Computed values

| formula | symmetry | theory | result |
|---|---|---|---|
| ordered Ba0.75Ca0.25S | Cmmm | SevenNet-l3i5 (machine-learned potential) | shear modulus (Hill average) 21.76 GPa; Young's modulus (Hill average) 55.99 GPa; highest zone-centre vibration of the computed cell 234.2 cm⁻¹; Poisson's ratio (Hill average) 0.286; longitudinal speed of sound in a polycrystal 4.335 km/s; transverse speed of sound in a polycrystal 2.372 km/s |
| MgAgP | P4/nmm | HSE06 | shear modulus (Hill average) 37.68 GPa; Young's modulus (Hill average) 98.21 GPa; elastic constant C11 139.8 GPa; elastic constant C12 38.34 GPa; elastic constant C13 65.04 GPa; elastic constant C33 134.9 GPa |
| ordered Cd0.25Hg0.75Se0.75Te0.25 | R3m | vdW-DF2 | shear modulus (Hill average) 8.59 GPa; Young's modulus (Hill average) 23.73 GPa; elastic constant C11 45.48 GPa; elastic constant C12 23.20 GPa; elastic constant C13 27.28 GPa; elastic constant C33 57.79 GPa |
| IrRh2Ga3 | P4/mmm | PET-OMat-S (machine-learned potential) | shear modulus (Hill average) 56.82 GPa; Young's modulus (Hill average) 154.8 GPa; elastic constant C11 251.4 GPa; elastic constant C12 150.8 GPa; elastic constant C13 162.5 GPa; elastic constant C33 232.1 GPa |